First-principles data

At the DFT (r2SCAN) level, Li$_{Te}$ in alpha-TeO$_2$ (P4$_1$2$_1$2, tetragonal) shows a distance between Li and its nearest neighbor O in the -1 charge state of 1.89 angstrom, an off-center displacement of Li (charge state -1) of 0.33 angstrom, a distance between Li and its nearest neighbor O in the -3 charge state of 1.91 angstrom and an off-center displacement of Li (charge state -3) of 0.33 angstrom.